DFT results

At the DFT (PBEsol) level, Al2Cu [I4/mmm] (at 12 GPa) shows an average DOS within approximately ±0.2 eV of the Fermi level of 0.360 states/eV per atom.

According to r2SCAN meta-GGA, Ru3Pt [Pmm2] has an average DOS within approximately ±0.2 eV of the Fermi level of 1.064 states/eV per atom and a mean carrier speed at the Fermi energy of 3.899 10⁵ m/s.

At the DFT (PBE) level, a nanosheet of VSnSe3S shows an average DOS within approximately ±0.2 eV of the Fermi level of 0.423 states/eV per atom, a spin polarisation of the electronic states near the Fermi level of 57.34 % and a highest spin moment of any atom of 1.161 Bohr magnetons.

At the DFT (PBE) level, Zn2Bi [I41/amd] shows an average DOS within approximately ±0.2 eV of the Fermi level of 0.420 states/eV per atom.

According to r2SCAN meta-GGA, RbLaRu2O6 [P4/mmm] has an average DOS within approximately ±0.2 eV of the Fermi level of 0.334 states/eV per atom, a spin polarisation of the electronic states near the Fermi level of -61.26 % and a highest spin moment of any atom of 1.431 Bohr magnetons.

At the PW91 level, ZrMoS4 [P-6m2] (+1.6% uniaxial strain along [0001], other dimensions held) (remark: doubtful) shows an average DOS within approximately ±0.2 eV of the Fermi level of 0.154 states/eV per atom.

According to DFT (PBE), hexagonal close-packed Zr has an average DOS within approximately ±0.2 eV of the Fermi level of 1.056 states/eV per atom.

According to revPBE, CaFe2P2 [I4/mmm] has an average DOS within approximately ±0.2 eV of the Fermi level of 0.406 states/eV per atom.

At the SCAN level, LaMnPb2 [I4/mmm] (remark: not the ground state) shows an average DOS within approximately ±0.2 eV of the Fermi level of 0.530 states/eV per atom, a spin polarisation of the electronic states near the Fermi level of -4.57 % and a highest spin moment of any atom of 4.155 Bohr magnetons.

At the r2SCAN meta-GGA level, Pt4Ge3Si3 [P-6m2] shows an average DOS within approximately ±0.2 eV of the Fermi level of 0.319 states/eV per atom.

At the DFT (PBE) level, AuIn2 [Fm-3m] shows an average DOS within approximately ±0.2 eV of the Fermi level of 0.351 states/eV per atom, a mean carrier speed at the Fermi energy of 11.56 10⁵ m/s, a Voigt–Reuss–Hill shear modulus of 16.68 GPa, an E_VRH of 45.40 GPa, a stiffness matrix element C11 of 75.91 GPa and a stiffness matrix element C12 of 43.87 GPa.

According to r2SCAN meta-GGA, KHgCl3 [Pm-3m] (at 0.5 GPa) has an average DOS within approximately ±0.2 eV of the Fermi level of 0.036 states/eV per atom.

According to DFT (PBEsol), LaCo2B2 [I4/mmm] (-0.8% biaxial strain in the (001) plane) has an average DOS within approximately ±0.2 eV of the Fermi level of 0.443 states/eV per atom, a strain energy of 1.756 meV per atom and a mean in-plane stress σ∥ (positive = tensile) of -2.681 GPa.

At the DFT (PBEsol) level, Pd2NiPtGe4 [Pm] (-0.8% biaxial strain in the (001) plane) shows an average DOS within approximately ±0.2 eV of the Fermi level of 0.327 states/eV per atom, a strain energy of 1.316 meV per atom and a mean in-plane stress σ∥ (positive = tensile) of -1.621 GPa.

At the DFT-LDA level, GeZrCSn [R3m] shows an average DOS within approximately ±0.2 eV of the Fermi level of 0.373 states/eV per atom and a mean carrier speed at the Fermi energy of 7.165 10⁵ m/s.

At the DFT-LDA level, L10 PtZn [P4/mmm] (+2% biaxial strain in the (001) plane, other dimensions held) shows an average DOS within approximately ±0.2 eV of the Fermi level of 0.211 states/eV per atom, a mean carrier speed at the Fermi energy of 11.00 10⁵ m/s and a strain energy of 12.66 meV per atom.

According to DFT (PBE), NaYPb2O6 [P4/mmm] (at 4 GPa) (remark: doubtful) has an average DOS within approximately ±0.2 eV of the Fermi level of 0.043 states/eV per atom.

According to DFT (PBEsol), MoReS6 [P4/m] has an average DOS within approximately ±0.2 eV of the Fermi level of 0.362 states/eV per atom, a Voigt–Reuss–Hill shear modulus of 56.48 GPa, an E_VRH of 147.3 GPa, a stiffness matrix element C11 of 271.3 GPa, a stiffness matrix element C12 of 61.06 GPa and a stiffness matrix element C13 of 41.08 GPa.

According to vdW-DF-C09, NiCdO4 [Amm2] has an average DOS within approximately ±0.2 eV of the Fermi level of 0.499 states/eV per atom, a spin polarisation of the electronic states near the Fermi level of -10.95 % and a highest spin moment of any atom of 0.168 Bohr magnetons.

According to WC, ZrNiAl [P-62m] (on the lattice of YNiAl) has an average DOS within approximately ±0.2 eV of the Fermi level of 0.818 states/eV per atom.

At the DFT-LDA level, rock-salt VC [Fm-3m] shows an average DOS within approximately ±0.2 eV of the Fermi level of 0.572 states/eV per atom and a mean carrier speed at the Fermi energy of 4.619 10⁵ m/s.

At the TPSS level, HfZrIrP [Pm] (on the lattice of HfZrCoP) shows an average DOS within approximately ±0.2 eV of the Fermi level of 0.642 states/eV per atom.

At the AM05 level, ScV2N2Cl [P-6m2] shows an average DOS within approximately ±0.2 eV of the Fermi level of 0.633 states/eV per atom.

At the PBE+D3(BJ) level, a nanosheet of CuAlAsI (+2.4% biaxial strain in its plane) shows an average DOS within approximately ±0.2 eV of the Fermi level of 0.716 states/eV per atom, a strain energy of 8.902 meV per atom and a mean in-plane stress (σxx + σyy)/2 (negative in compression) of 0.749 N/m.